{"compound": "isolated Rh⁰–Rh⁰ atom pair", "system": "lowest electronic state found, head-on collision, vs. center-of-mass energy", "method": "scalar-relativistic r2SCAN", "remark": "not checked against measurements", "closest-approach distance at 1 eV [Å]": 1.766, "closest-approach distance at 3 eV [Å]": 1.694, "closest-approach distance at 10 eV [Å]": 1.552, "closest-approach distance at 30 eV [Å]": 1.369, "closest-approach distance at 100 eV [Å]": 1.131, "closest-approach distance at 300 eV [Å]": 0.913}
{"compound": "isolated Sr⁰–Nb⁰ atom pair", "system": "lowest electronic state found, head-on collision, vs. center-of-mass energy", "method": "scalar-relativistic Hartree-Fock", "remark": "not checked against measurements", "closest-approach distance at 1000 eV [Å]": 0.649, "closest-approach distance at 3000 eV [Å]": 0.4644}
{"compound": "isolated Te⁰–I⁰ atom pair", "system": "lowest electronic state found, head-on collision, vs. center-of-mass energy", "method": "scalar-relativistic Hartree-Fock", "remark": "not checked against measurements", "closest-approach distance at 1 eV [Å]": 2.250, "closest-approach distance at 3 eV [Å]": 2.131, "closest-approach distance at 10 eV [Å]": 1.901, "closest-approach distance at 30 eV [Å]": 1.635, "closest-approach distance at 100 eV [Å]": 1.306, "closest-approach distance at 300 eV [Å]": 1.025}
{"compound": "isolated Rh⁰–Cd⁰ atom pair", "system": "lowest electronic state found, head-on collision, vs. center-of-mass energy", "method": "scalar-relativistic CCSD(T)", "remark": "not checked against measurements", "closest-approach distance at 1 eV [Å]": 2.076, "closest-approach distance at 3 eV [Å]": 1.942, "closest-approach distance at 10 eV [Å]": 1.725, "closest-approach distance at 30 eV [Å]": 1.482, "closest-approach distance at 100 eV [Å]": 1.199, "closest-approach distance at 300 eV [Å]": 0.942}
{"compound": "isolated Te⁰–La⁰ atom pair", "system": "lowest electronic state found, head-on collision, vs. center-of-mass energy", "method": "scalar-relativistic CCSD(T)", "remark": "not checked against measurements", "closest-approach distance at 1 eV [Å]": 2.146, "closest-approach distance at 3 eV [Å]": 2.074, "closest-approach distance at 100 eV [Å]": 1.330, "closest-approach distance at 300 eV [Å]": 1.027, "closest-approach distance at 1000 eV [Å]": 0.749, "closest-approach distance at 3000 eV [Å]": 0.537}
{"compound": "an isolated pair of neutral As and Pd atoms", "system": "lowest electronic state found, head-on collision, by centre-of-mass energy", "method": "scalar-relativistic PBE0", "remark": "not checked against measurements", "closest-approach distance at 1000 eV [Å]": 0.633, "closest-approach distance at 3000 eV [Å]": 0.4578}
{"compound": "an isolated pair of neutral Br and Zr atoms", "system": "lowest electronic state found, head-on collision, by centre-of-mass energy", "method": "scalar-relativistic Hartree-Fock", "remark": "not checked against measurements", "closest-approach distance at 1000 eV [Å]": 0.628, "closest-approach distance at 3000 eV [Å]": 0.4498}
{"compound": "an isolated pair of neutral Cl and Ta atoms", "system": "lowest electronic state found, head-on collision, by centre-of-mass energy", "method": "scalar-relativistic LDA", "remark": "not checked against measurements", "closest-approach distance at 300 eV [Å]": 0.818, "closest-approach distance at 1000 eV [Å]": 0.584, "closest-approach distance at 3000 eV [Å]": 0.4149}
{"compound": "isolated Pd⁰–Te⁰ atom pair", "system": "lowest electronic state found, head-on collision, vs. center-of-mass energy", "method": "scalar-relativistic r2SCAN", "remark": "not checked against measurements", "closest-approach distance at 1 eV [Å]": 1.897, "closest-approach distance at 3 eV [Å]": 1.826, "closest-approach distance at 10 eV [Å]": 1.674, "closest-approach distance at 30 eV [Å]": 1.476, "closest-approach distance at 100 eV [Å]": 1.221, "closest-approach distance at 300 eV [Å]": 0.974}
{"compound": "isolated Ne⁰–Ga⁰ atom pair", "system": "lowest electronic state found, head-on collision, vs. center-of-mass energy", "method": "scalar-relativistic CCSD(T)", "remark": "not checked against measurements", "closest-approach distance at 3000 eV [Å]": 0.2782}
{"compound": "isolated O⁰–Bi⁰ atom pair", "system": "lowest electronic state found, head-on collision, vs. center-of-mass energy", "method": "scalar-relativistic PBE0", "remark": "not checked against measurements; lacks spin-orbit coupling, which matters here", "closest-approach distance at 1 eV [Å]": 1.533, "closest-approach distance at 3 eV [Å]": 1.481, "closest-approach distance at 10 eV [Å]": 1.364, "closest-approach distance at 30 eV [Å]": 1.199, "closest-approach distance at 100 eV [Å]": 0.961}
{"compound": "isolated W⁰–Au⁰ atom pair", "system": "lowest electronic state found, head-on collision, vs. center-of-mass energy", "method": "scalar-relativistic LDA", "remark": "not checked against measurements", "closest-approach distance at 1000 eV [Å]": 0.772, "closest-approach distance at 3000 eV [Å]": 0.585}
{"compound": "isolated Ru⁰–Xe⁰ atom pair", "system": "lowest electronic state found, head-on collision, vs. center-of-mass energy", "method": "scalar-relativistic LDA", "remark": "not checked against measurements", "closest-approach distance at 1 eV [Å]": 2.103, "closest-approach distance at 3 eV [Å]": 1.966, "closest-approach distance at 10 eV [Å]": 1.747, "closest-approach distance at 30 eV [Å]": 1.506, "closest-approach distance at 100 eV [Å]": 1.230, "closest-approach distance at 300 eV [Å]": 0.974}
{"compound": "isolated Br⁰–Rb⁰ atom pair", "system": "lowest electronic state found, head-on collision, vs. center-of-mass energy", "method": "scalar-relativistic Hartree-Fock", "remark": "not checked against measurements", "closest-approach distance at 1 eV [Å]": 2.182, "closest-approach distance at 3 eV [Å]": 2.070, "closest-approach distance at 10 eV [Å]": 1.837, "closest-approach distance at 30 eV [Å]": 1.516, "closest-approach distance at 100 eV [Å]": 1.161, "closest-approach distance at 300 eV [Å]": 0.872}
{"compound": "isolated Br⁰–Y⁰ atom pair", "system": "lowest electronic state found, head-on collision, vs. center-of-mass energy", "method": "scalar-relativistic CCSD(T)", "remark": "not checked against measurements; less sure, as one determinant describes the pair poorly", "closest-approach distance at 100 eV [Å]": 1.154}
{"compound": "isolated Al⁰–Rh⁰ atom pair", "system": "lowest electronic state found, head-on collision, vs. center-of-mass energy", "method": "scalar-relativistic r2SCAN", "remark": "not checked against measurements", "closest-approach distance at 1000 eV [Å]": 0.517, "closest-approach distance at 3000 eV [Å]": 0.348}
{"compound": "isolated Al⁰–Fe⁰ atom pair", "system": "lowest electronic state found, head-on collision, vs. center-of-mass energy", "method": "scalar-relativistic MP2", "remark": "not checked against measurements; less sure, as one determinant describes the pair poorly", "closest-approach distance at 1 eV [Å]": 1.848, "closest-approach distance at 3 eV [Å]": 1.632, "closest-approach distance at 30 eV [Å]": 1.129}
{"compound": "isolated H⁰–Os⁰ atom pair", "system": "lowest electronic state found, head-on collision, vs. center-of-mass energy", "method": "scalar-relativistic CCSD(T)", "remark": "not checked against measurements; less sure, as one determinant describes the pair poorly", "closest-approach distance at 3000 eV [Å]": 0.130}
{"compound": "isolated Cl⁰–Au⁰ atom pair", "system": "lowest electronic state found, head-on collision, vs. center-of-mass energy", "method": "scalar-relativistic ωB97M-V", "remark": "not checked against measurements", "closest-approach distance at 1000 eV [Å]": 0.609, "closest-approach distance at 3000 eV [Å]": 0.428}
{"compound": "isolated Al⁰–Os⁰ atom pair", "system": "lowest electronic state found, head-on collision, vs. center-of-mass energy", "method": "scalar-relativistic PBE0", "remark": "not checked against measurements; lacks spin-orbit coupling, which matters here", "closest-approach distance at 1 eV [Å]": 1.759, "closest-approach distance at 3 eV [Å]": 1.681, "closest-approach distance at 10 eV [Å]": 1.515, "closest-approach distance at 30 eV [Å]": 1.291, "closest-approach distance at 100 eV [Å]": 1.023}
{"compound": "isolated Y⁰–In⁰ atom pair", "system": "lowest electronic state found, head-on collision, vs. center-of-mass energy", "method": "scalar-relativistic Hartree-Fock", "remark": "not checked against measurements", "closest-approach distance at 1 eV [Å]": 2.418, "closest-approach distance at 3 eV [Å]": 2.206, "closest-approach distance at 10 eV [Å]": 1.876, "closest-approach distance at 30 eV [Å]": 1.547, "closest-approach distance at 100 eV [Å]": 1.207, "closest-approach distance at 300 eV [Å]": 0.937}
{"compound": "an isolated pair of neutral Sb and Xe atoms", "system": "lowest electronic state found, head-on collision, by centre-of-mass energy", "method": "scalar-relativistic ωB97M-V", "remark": "not checked against measurements", "closest-approach distance at 1000 eV [Å]": 0.747, "closest-approach distance at 3000 eV [Å]": 0.535}
{"compound": "an isolated pair of neutral Kr and Pb atoms", "system": "lowest electronic state found, head-on collision, by centre-of-mass energy", "method": "scalar-relativistic r2SCAN", "remark": "not checked against measurements; lacks spin-orbit coupling, which matters here", "closest-approach distance at 1 eV [Å]": 2.467, "closest-approach distance at 3 eV [Å]": 2.205, "closest-approach distance at 10 eV [Å]": 1.881, "closest-approach distance at 30 eV [Å]": 1.574, "closest-approach distance at 100 eV [Å]": 1.245}
{"compound": "isolated Ti⁰–Fe⁰ atom pair", "system": "lowest electronic state found, head-on collision, vs. center-of-mass energy", "method": "scalar-relativistic r2SCAN", "remark": "not checked against measurements; r2SCAN's free Ti atom has a configuration that isn't the lowest in CCSD(T)", "closest-approach distance at 1 eV [Å]": 1.362, "closest-approach distance at 3 eV [Å]": 1.316, "closest-approach distance at 10 eV [Å]": 1.215, "closest-approach distance at 30 eV [Å]": 1.073, "closest-approach distance at 100 eV [Å]": 0.873}
{"compound": "isolated In⁰–La⁰ atom pair", "system": "lowest electronic state found, head-on collision, vs. center-of-mass energy", "method": "scalar-relativistic Hartree-Fock", "remark": "not checked against measurements", "closest-approach distance at 1000 eV [Å]": 0.740, "closest-approach distance at 3000 eV [Å]": 0.533}
{"compound": "isolated Co⁰–Te⁰ atom pair", "system": "lowest electronic state found, head-on collision, vs. center-of-mass energy", "method": "scalar-relativistic CCSD(T)", "remark": "not checked against measurements", "closest-approach distance at 3 eV [Å]": 1.741, "closest-approach distance at 10 eV [Å]": 1.577, "closest-approach distance at 30 eV [Å]": 1.366, "closest-approach distance at 100 eV [Å]": 1.100}
{"compound": "an isolated pair of neutral Cu and W atoms", "system": "lowest electronic state found, head-on collision, by centre-of-mass energy", "method": "scalar-relativistic LDA", "remark": "not checked against measurements; lacks spin-orbit coupling, which matters here", "closest-approach distance at 1 eV [Å]": 1.749, "closest-approach distance at 3 eV [Å]": 1.670, "closest-approach distance at 10 eV [Å]": 1.510, "closest-approach distance at 30 eV [Å]": 1.310, "closest-approach distance at 100 eV [Å]": 1.073}
{"compound": "isolated Ag⁰–I⁰ atom pair", "system": "lowest electronic state found, head-on collision, vs. center-of-mass energy", "method": "scalar-relativistic ωB97M-V", "remark": "not checked against measurements", "closest-approach distance at 1000 eV [Å]": 0.726, "closest-approach distance at 3000 eV [Å]": 0.525}
{"compound": "an isolated pair of neutral Ni and Ge atoms", "system": "lowest electronic state found, head-on collision, by centre-of-mass energy", "method": "scalar-relativistic CCSD(T)", "remark": "not checked against measurements; less sure, as one determinant describes the pair poorly", "closest-approach distance at 100 eV [Å]": 0.991}
{"compound": "isolated O⁰–Ag⁰ atom pair", "system": "lowest electronic state found, head-on collision, vs. center-of-mass energy", "method": "scalar-relativistic ωB97M-V", "remark": "not checked against measurements", "closest-approach distance at 1000 eV [Å]": 0.4553, "closest-approach distance at 3000 eV [Å]": 0.2951}
{"compound": "isolated Br⁰–Ru⁰ atom pair", "system": "lowest electronic state found, head-on collision, vs. center-of-mass energy", "method": "scalar-relativistic PBE0", "remark": "not checked against measurements", "closest-approach distance at 1 eV [Å]": 1.808, "closest-approach distance at 3 eV [Å]": 1.734, "closest-approach distance at 10 eV [Å]": 1.583, "closest-approach distance at 30 eV [Å]": 1.379, "closest-approach distance at 100 eV [Å]": 1.124, "closest-approach distance at 300 eV [Å]": 0.890}
{"compound": "isolated P⁰–Cl⁰ atom pair", "system": "lowest electronic state found, head-on collision, vs. center-of-mass energy", "method": "scalar-relativistic MP2", "remark": "not checked against measurements", "closest-approach distance at 1000 eV [Å]": 0.4284, "closest-approach distance at 3000 eV [Å]": 0.2632}